First-principles data

We ran HISS on an O vacancy near the interface of amorphous SiO2 on amorphous InGaZnO4 (3.1 Å into the amorphous InGaZnO4 from interface 2) (remark: one site in one model; a metastable level in HSE06; the glass itself may hold the carrier; the same calculation in HSE06 missed its lab check) and found that its transition level above valence band of amorphous InGaZnO4 (+1/0) is 2.82 eV.
When O-deficient site (V_O) with added N close to the a-Al2O3/a-InGaZnO4 interface (depth in a-Al2O3 = 0.4 Å, relative to interface 2) is calculated with HISS (remark: one site in one model; a metastable level in HSE06; includes a wider rearrangement of the stack; an unsure charge correction; the same calculation in HSE06 missed its lab check), the transition level above valence band of amorphous InGaZnO4 (+4/+3) is 2.78 eV.